DFT results

At the r2SCAN meta-GGA level, a (101) slab of Hf5MnSb2 (hafnium manganese antimonide) [I4/mcm] (4.9 Å slab) shows a magnetization M of 0.01 μB per atom.
According to r2SCAN meta-GGA, UNi2As2 (uranium nickel arsenide) [P4/nmm] has a magnetization M of 0.49 μB per atom.
According to DFT-LDA, the intermetallic CoPtNi3(11-20) surface [R3m] (5.1 Å slab) has a magnetization M of 0.82 μB per atom.
According to r2SCAN meta-GGA, the intermetallic MnAl(101) surface [I4_1/amd] (6.6 Å slab) has a magnetization M of 1.66 μB per atom.
At the GGA-PBEsol level, the intermetallic Sc2MnRh3(010) surface [Cmmm] (19.7 Å slab) shows a magnetization M of 0.72 μB per atom.
At the WC level, Ba3FeC4 (barium iron carbide) [P-1] shows a magnetization M of 0.14 μB per atom.
According to r2SCAN meta-GGA, a (010) slab of Cs2K2OsO4 (cesium potassium osmium oxide) [C2/m] (12.8 Å slab) has a magnetization M of 0.22 μB per atom.
According to r²SCAN+D3(BJ)-ATM, a (311) slab of MoO2 (molybdenum oxide) [Fm-3m] (8.9 Å slab) has a magnetization M of 0.67 μB per atom.
At the r2SCAN meta-GGA level, intermetallic Fe2Pd8Al [C2/m] shows a magnetization M of 0.75 μB per atom.
According to TM, EuVO4 [I41/a] has a magnetization M of 1.00 μB per atom.
According to GGA-PBEsol, the (110) surface of FeCoPt2 [Pmmm] (6.5 Å film) has a magnetization M of 1.43 μB per atom.
At the GGA-PBEsol level, FePtTe4 (iron platinum telluride) [P2/m] shows a magnetization M of 0.13 μB per atom.
At the GGA-PBEsol level, intermetallic Fe3CoNi6 [P2_1/m] shows a magnetization M of 1.33 μB per atom.
According to GGA-PBEsol, a (11-20) slab of Ag2PbMnCl6 (silver lead manganese chloride) [R-3] (13.3 Å slab) has a magnetization M of 0.50 μB per atom.
According to BEEF-vdW, the (100) surface of GdCoSi3 [I4mm] (8.1 Å film) has a magnetization M of 1.36 μB per atom.
At the r2SCAN meta-GGA level, intermetallic Eu5Pd2 [C2/c] shows a magnetization M of 5.24 μB per atom.
At the r2SCAN meta-GGA level, the (11-20) surface of FePt2Au [R-3m] (4.1 Å film) shows a magnetization M of 1.10 μB per atom.
At the r2SCAN meta-GGA level, Mn3N2 (manganese nitride) [R-3c] shows a magnetization M of 1.78 μB per atom.
At the HSE06 hybrid DFT level, PrRh2Si2 (praseodymium rhodium silicide) [I4/mmm] shows a magnetization M of 0.43 μB per atom.
According to HSE06 hybrid DFT, intermetallic FePt8 [I4/mmm] has a magnetization M of 0.82 μB per atom.
At the GGA-PBEsol level, the (110) surface of VMnRuCo [F-43m] (4.1 Å film) (remark: doubtful) shows a magnetization M of 0.91 μB per atom.
According to HSE06 hybrid DFT, a (010) slab of Sr2FeO3 (strontium iron oxide) [Immm] (7.6 Å slab) (remark: doubtful: the run may have ended in a false, metastable or unconverged electronic or spin state) has a magnetization M of 0.61 μB per atom.
At the GGA-PBEsol level, the (010) surface of FeNiB2 [P21/m] (7.5 Å film) shows a magnetization M of 0.07 μB per atom.
According to GGA-PBEsol, intermetallic Nb2MoCo [Fm-3m] has a magnetization M of 0.27 μB per atom.